HSE gives a (101̄0) slab of MnGe (manganese monogermanide) (space group P6/mmm, #191) (15.9 Å film) an electronic DOS in a window of about ±0.2 eV centered on the Fermi energy of 0.391 states/eV per atom, a spin polarization P close to the Fermi level of -11.80 % and a maximum atom-resolved spin moment of 3.590 μ_B.
r2SCAN+SOC predicts that a neutral Si_C center (next to 3 Ta and 3 Ti) in TaTi₂C₂Si (space group P3̄m1, #164) (48-atom cell) has an electronic DOS in a window of about ±0.4 eV centered on the Fermi energy of 0.266 states/eV per atom.